Computed values

| formula | system | method | remark | result |
|---|---|---|---|---|
| reaction AlH(MeCp)* → Al(MeCp)* + H* on Al-terminated D023-ZrAl3(110) | - | optB88-vdW//rev-vdW-DF2 | the same calculation in rev-vdW-DF2 missed its lab check | transition-state energy relative to the adsorbed reactant 0.21 eV |
| reaction Rh(EtCp)(cod)* → Rh(cyclo[C(CHCH3)CHCHCHCH])(cod)* + H* on Rh(211) | cod: 1,5-cyclooctadiene | r2SCAN+rVV10//rev-vdW-DF2 | the same calculation in rev-vdW-DF2 missed its lab check; an adsorbate's ring lies on the surface, and has nearly left its metal; the slab's lower magnetic state isn't used | transition-state energy relative to the adsorbed reactant 0.46 eV |
| reaction Ru(cod)(CO)3* → Ru(cyclo[CCH2CH2CHCHCH2CH2CH])(CO)3* + H* on Ru(0001) precovered with 1.3 cod per nm² | 1.59 nm² cell, cod: 1,5-cyclooctadiene | RPBE//rev-vdW-DF2 | an adsorbed state may be short-lived; only an estimate, as no saddle converged | transition-state energy relative to the adsorbed reactant 0.87 eV |
| Ir(hfac)(CO)₂* → Ir(hfac)(CO)* + CO* on Ir(111) + 11.2 Al/nm² | 1.61 nm² cell, hfac: hexafluoroacetylacetonate | rev-vdW-DF2 | this method missed its lab check on clean surfaces' barriers; the surface itself rearranges; it may split as it lands; the search may have missed a lower arrangement of the layer | transition-state energy relative to the adsorbed reactant 0.90 eV |
| reaction MoHCp(CO)3* → MoHCp(CO)2* + CO* on Mo(110) precovered with 9.1 CO per nm² | 1.75 nm² cell | rev-vdW-DF2 | this method missed its lab check on clean surfaces' barriers; the saddle has no imaginary mode on a rigid slab | transition-state energy relative to the adsorbed reactant 0.11 eV; transition-state destabilization relative to the clean surface, both energies referenced to the gas (positive = less stable) 1.42 eV |
| Ta(NH)Cl₄* → TaCl₄* + NH* on TaN(101̄1) (ε phase, N-term.) | - | RPBE//rev-vdW-DF2 | a bond is so stretched that an adsorbate may be little more than its pieces; the saddle has no imaginary mode on a rigid slab; the barrier may be too low, as DFT didn't follow the whole path | transition-state energy relative to the adsorbed reactant 0.70 eV |
| the reaction Hf(NH2)Cl2* → Hf(NH)Cl2* + H* on Hf/N-terminated HfN(100) | - | optB88-vdW//rev-vdW-DF2 | the same calculation in rev-vdW-DF2 missed its lab check; the barrier may be too low, as DFT didn't follow the whole path | transition-state energy relative to the adsorbed reactant 0.66 eV |
| dissociation of adsorbed SiH₂F into adsorbed SiHF and H on the Co/Si-terminated CoSi₂(110) surface | - | RPBE//rev-vdW-DF2 | the top lies below the separated reactants or products | transition-state energy relative to the adsorbed reactant 0.12 eV |